Computed values

monoclinic molybdenum dibromide dioxide (MoO2Br2) [Cc], +4.5% shear strain between [001] and [010]
functional: rev-vdW-DF2
theoretical smallest direct gap: 1.087 eV

hexagonal GeSiC2 [P6_3mc], on the lattice of SnSiC2
functional: GW (G0W0 from PBE)
theoretical smallest direct gap: 3.301 eV

rhombohedral Pb4SSeTe2 [R3m], +3% biaxial strain in the (0001) plane, other dimensions held
functional: HSE06
theoretical smallest direct gap: 0.932 eV

Cd2Zn6S7Se [P3m1], -0.8% biaxial strain in the (0001) plane
functional: PBEsol+D3
theoretical smallest direct gap: 1.389 eV

triclinic HfSi2GeO8 [P-1]
functional: GW (G0W0 from PBE)
theoretical smallest direct gap: 4.974 eV

monoclinic zirconium tetrachloride (ZrCl4) [P2/c], at 1.5 GPa
functional: PBE+D3(BJ)
theoretical smallest direct gap: 3.381 eV

rock-salt NaCl [Fm-3m]
functional: HSE06@PBE
theoretical smallest direct gap: 6.472 eV
measured: band gap 8.6 eV (298 K)

monoclinic La2ScInO6 [P2_1/c], +2.4% biaxial strain in the (001) plane
functional: HSEsol
theoretical smallest direct gap: 5.785 eV

orthorhombic Mg2ZnHgSTe3 [Pmm2], +0.5% biaxial strain in the (001) plane
functional: r2SCAN
theoretical smallest direct gap: 1.103 eV

SiGe [Pmma], -2.4% uniaxial strain along [001], other dimensions held
functional: mBJ
theoretical smallest direct gap: 1.084 eV

gallium nitride (GaN), +1.5% biaxial strain in the (0001) plane
functional: LDA
theoretical smallest direct gap: 1.825 eV
measured: unstrained GaN (P63mc): band gap 3.4 eV (bulk)

orthorhombic Sn2ZnO3 [Cmm2], at 3 GPa
functional: PBE0@PBE
theoretical smallest direct gap: 2.080 eV